Computed values

orthorhombic YbOs₂Al₁₀ (Cmcm, #63) | r2SCAN meta-GGA | average QTAIM charge of Yb 1.36 e | average QTAIM charge of Os -6.32 e | average QTAIM charge of Al 1.13 e
GdYAg2O4 (P-3m1) | r2SCAN meta-GGA | average QTAIM charge of Ag 0.48 e | average QTAIM charge of Gd 2.13 e | average QTAIM charge of Y 2.23 e | average QTAIM charge of O -1.33 e
monoclinic SrGe₂F₆ (C2/c, #15) | r2SCAN meta-GGA | average QTAIM charge of Sr 1.76 e | average QTAIM charge of Ge 1.49 e | average QTAIM charge of F -0.79 e
cubic Ti₇SiN₈ (Fm-3m, #225) | r2SCAN meta-GGA | average QTAIM charge of Ti 1.79 e | average QTAIM charge of Si 3.10 e | average QTAIM charge of N -1.95 e
HgAu2Se2 (C2/m) | r2SCAN+rVV10 | average QTAIM charge of Hg 0.39 e | average QTAIM charge of Au -0.02 e | average QTAIM charge of Se -0.17 e
cubic Mg₂RhAu (Fm-3m, #225) | r2SCAN meta-GGA | average QTAIM charge of Mg 1.61 e | average QTAIM charge of Rh -1.44 e | average QTAIM charge of Au -1.77 e
rhombohedral Ta₃Fe₈Pt (R3m, #160) | r2SCAN meta-GGA | average QTAIM charge of Ta 1.05 e | average QTAIM charge of Fe -0.24 e | average QTAIM charge of Pt -1.19 e
orthorhombic Rh₃Zn₂Si (Cmmm, #65) | r2SCAN meta-GGA | average QTAIM charge of Rh -0.64 e | average QTAIM charge of Zn 0.50 e | average QTAIM charge of Si 0.92 e
Ba2Pd4BiSb3 (P-4m2) | r2SCAN+rVV10 | average QTAIM charge of Ba 1.29 e | average QTAIM charge of Pd -0.60 e | average QTAIM charge of Bi 0.13 e | average QTAIM charge of Sb -0.10 e
rhombohedral RhPt (R-3m, #166) | r2SCAN meta-GGA | average QTAIM charge of Rh 0.14 e | average QTAIM charge of Pt -0.14 e
rhombohedral Ca₃(BO₃)₂ (R-3c, #167) | r2SCAN meta-GGA | average QTAIM charge of Ca 1.61 e | average QTAIM charge of B 2.40 e | average QTAIM charge of O -1.61 e
La2Pt4AgAl3 (P-4m2) | r2SCAN meta-GGA | average QTAIM charge of La 1.65 e | average QTAIM charge of Pt -2.06 e | average QTAIM charge of Ag -0.26 e | average QTAIM charge of Al 1.73 e
hexagonal SrBi₄Si₃O₁₃ (P6₃, #173) | r2SCAN meta-GGA | average QTAIM charge of Sr 1.66 e | average QTAIM charge of Bi 2.03 e | average QTAIM charge of Si 3.30 e | average QTAIM charge of O -1.51 e
Rh2Zn (Cm) | r2SCAN meta-GGA | average QTAIM charge of Rh -0.23 e | average QTAIM charge of Zn 0.46 e
orthorhombic ZrTaIr₂ (Amm2, #38) | r2SCAN meta-GGA | average QTAIM charge of Zr 1.73 e | average QTAIM charge of Ta 1.50 e | average QTAIM charge of Ir -1.61 e
monoclinic Ni₄AlSi (C2/m, #12) | r2SCAN meta-GGA | average QTAIM charge of Ni -0.65 e | average QTAIM charge of Al 2.01 e | average QTAIM charge of Si 0.58 e
La4GeSi3 (Pmm2) | r2SCAN meta-GGA | average QTAIM charge of La 1.21 e | average QTAIM charge of Ge -1.26 e | average QTAIM charge of Si -1.19 e
Na3CeRh2Se6 (C2/m) | r2SCAN meta-GGA | average QTAIM charge of Na 0.84 e | average QTAIM charge of Ce 1.78 e | average QTAIM charge of Rh 0.39 e | average QTAIM charge of Se -0.85 e
tetragonal HfNi₁₅Sn₄ (P4/mmm, #123) | r2SCAN meta-GGA | average QTAIM charge of Hf 1.59 e | average QTAIM charge of Ni -0.26 e | average QTAIM charge of Sn 0.57 e
CsHgAsS3 (P21/c) | r2SCAN+rVV10 | average QTAIM charge of Cs 0.84 e | average QTAIM charge of Hg 0.54 e | average QTAIM charge of As 0.79 e | average QTAIM charge of S -0.72 e
trigonal NiPtF₆ (P-31c, #163) | r2SCAN+U | average QTAIM charge of Ni 1.55 e | average QTAIM charge of Pt 2.07 e | average QTAIM charge of F -0.60 e
tetragonal Na₂Al(OH)₄Cl (P4/nmm, #129) | r2SCAN meta-GGA | average QTAIM charge of Na 0.89 e | average QTAIM charge of Al 2.56 e | average QTAIM charge of O -1.45 e | average QTAIM charge of H 0.57 e | average QTAIM charge of Cl -0.81 e
ζ-V2O5 (C2/m) | r2SCAN meta-GGA | average QTAIM charge of V 2.30 e | average QTAIM charge of O -0.92 e
cubic Cs₂OsCl₆ (Fm-3m, #225) | r2SCAN+rVV10 | average QTAIM charge of Cs 0.87 e | average QTAIM charge of Os 1.52 e | average QTAIM charge of Cl -0.54 e